At the HSE06 level, a V_Na[0] center in NaLiBe2As2 (P-3m1) (supercell size: 54 atoms, reference: pure elements) (remark: doubtful: it includes the strain energy of another functional's geometry) shows an E_f of 2.46 eV.
According to r²SCAN, a neutral Be vacancy (next to 4 Te) in Be2Zn4SeTe5 (Cm) (36-atom cell, from the pure elements) has an E_f of 2.15 eV.
According to SCAN+rVV10, neutral antisite vanadium on the magnesium sublattice (site 2 of 3) in CaMg6VO8 (P4/mmm) (supercell size: 32 atoms, reference: pure elements) (remark: doubtful: it includes the strain energy of another functional's geometry) has an E_f of 1.61 eV.
According to r²SCAN, a V_Sr[0] center (14-fold site) in Sr3CaZn2 (P4/mmm) (supercell size: 24 atoms, reference: pure elements) has an E_f of 2.09 eV.